Simulation summary

* triclinic Zr8ZnCd3O2 in P1: r2SCAN meta-GGA DOS within ~0.4 eV of EF 0.747 states/eV per atom, mixing energy relative to Zr4Zn2O and Zr4Cd2O in the C2/m structure 15.00 meV per atom
* rhombohedral BaRhPt2Ga4 in R-3m, copper substitutional on rhodium, 1 in 4: PET-OMAD-S (machine-learned potential) ΔE_sub 1.12 eV
* LiMgBN2 in I-4m2, (100) surface, 15.1 Å film: HSE06 hybrid DFT calculated bandgap energy 3.67 eV
* Ti3MoSi4 in Cmc21, (010) surface, 9.9 Å film: WC electron work function 4.02 eV
* tetragonal ordered Sn0.125Ge0.25Si0.625 in P-42m, gallium substitutional on tin, 1 in 4: HSE06 hybrid DFT calculated largest Eg near the Fermi energy 0.684 eV, calculated highest occupied to lowest unoccupied eigenvalue gap 0.000 eV
* monoclinic ordered HfS1.5Se0.5 in P21/m: HISS (remark: doubtful) electron band mass 0.56 m₀
* hexagonal ScMoC2 in P63/mmc: r2SCAN meta-GGA atomic volume 11.1 Å3/atom
* Sc3PdGa2, (101) slab, about 9 Å thick ({310} on the underlying cubic axes), with Al for the outermost Ga: MS-PBEl DOS within ~0.2 eV of EF 0.743 states/eV per atom
* Ba2GaSe in Cmcm, (001) surface, 6.8 Å film: r2SCAN meta-GGA average distance from each atom to its closest neighbor 2.947 Å, film thickness (nucleus to nucleus) 4.729 Å, minimum nearest-neighbour distance 2.482 Å
* hexagonal HfTiAsP in P63mc, neutral titanium self-interstitial, 32-atom cell: AM05 DOS within ~0.4 eV of EF 0.417 states/eV per atom
* monoclinic RhBr3 in C2/m, nanosheet, 4 layers: r2SCAN+D3(BJ) electron band mass 1.95 m₀
* cubic TiV2Ir(110) slab in F-43m, 6.4 Å film: r2SCAN meta-GGA DOS within ~0.2 eV of EF 1.189 states/eV per atom
* triclinic Sr2SbSnAs in P-1, neutral vacant antimony site, 30-atom cell: BEEF-vdW calculated highest occupied to lowest unoccupied eigenvalue gap 0.000 eV
* Pd7InGe2 in I4/mmm, (100) surface, 4.0 Å film: DFT (PBEsol) calculated bandgap energy 0.00 eV
* Zr5Sn3C in P63/mcm, In substituting for Sn, 1 in 12: PET-MAD-S 1.6 (machine-learned potential) ΔE_sub 0.64 eV
* triclinic GaAl3B4CN7 in P1, far pair: DFT (PBEsol) (remark: doubtful: the cells may differ in a second way, such as a distortion that only some of them made, so their differences needn't come from the stated change) calculated largest Eg near the Fermi energy 2.129 eV, calculated highest occupied to lowest unoccupied eigenvalue gap 0.000 eV
* tetragonal AgCu5P in P4/mmm, tellurium substitutional on phosphorus, 1 in 4: HSE06 hybrid DFT ΔE_sub 0.83 eV
* rhombohedral Bi2Te3 in R-3m, Sc substituting for Bi, 1 in 14: HSE06 hybrid DFT calculated largest Eg near the Fermi energy 1.207 eV, calculated highest occupied to lowest unoccupied eigenvalue gap 1.207 eV; vs lab value: undoped Bi2Te3 (trigonal, R-3m): band gap = 0.13 eV
* monoclinic Hf2ZrNbS8 in Pm, neutral vacant sulfur site (site 5 of 8), 24-atom cell, from the pure elements: r2SCAN+D3(BJ) formation enthalpy 3.96 eV
* cubic NiBiSe in P213, neutral bismuth antisite on the nickel site, 24-atom cell: HSE06 hybrid DFT DOS within ~0.4 eV of EF 0.322 states/eV per atom
* monoclinic MgBeSe2(010) slab in Cm, 9.6 Å film: DFT (PBEsol) specific surface energy 0.46 J/m^2
* orthorhombic Cd3Zn2S4Te in Imm2, neutral vacant cadmium site (site 3 of 3), 30-atom cell, from the pure elements: PET-OMAD-S (machine-learned potential) formation enthalpy 3.54 eV
* tetragonal CrNi2Rh in P4/mmm: DFT (PBEsol) atomic volume 11.5 Å3/atom
* cubic TaIrCo4 in F-43m, zinc substitutional on cobalt, 1 in 16: PBEsol+DMFT largest local d moment surviving at long times in the paramagnet 0.522 Bohr magnetons, largest unscreened (instantaneous) d-shell local moment 1.521 Bohr magnetons
* monoclinic Ge6Si5C in Cm: MS-PBEl DOS within ~0.4 eV of EF 0.065 states/eV per atom
* rhombohedral ordered Mg0.2Cd0.8S(11-20) slab in R3m, 8.2 Å film: r2SCAN meta-GGA electron affinity 3.99 eV
* Al2AsN in Cm: PBE0 threshold energy for strong absorption (10 per micrometer) 3.987 eV, reflectivity at 589 nm 21.29 %, optical constant n at 589 nm 2.713, absorption index k at 589 nm 0.000, optical constant n at 193 nm 2.674, absorption index k at 193 nm 2.256
* monoclinic Ti3PdNi3P4 in Pm: HSE06 hybrid DFT (remark: doubtful: it includes the strain energy of another functional's geometry) enthalpy of formation -1.02 eV atom⁻¹
* MoN2 in P-6m2, (11-20) surface, 14.4 Å film: r2SCAN meta-GGA specific surface energy 3.27 J/m^2
* inverse trirutile Cr2WO6 in P42/mnm: HSE06 hybrid DFT (remark: not the ground state) calculated bandgap energy 2.34 eV
* BaSrMg2In6 in C222: DFT (PBEsol) longitudinal sound speed in the polycrystalline material 3.660 km/s, transverse elastic wave velocity in the polycrystal 2.161 km/s, elastic Debye temperature θD 235.1 K
* tetragonal Hf2NiSi2 in P4/mbm: DFT (PBEsol) atomic volume 15.3 Å3/atom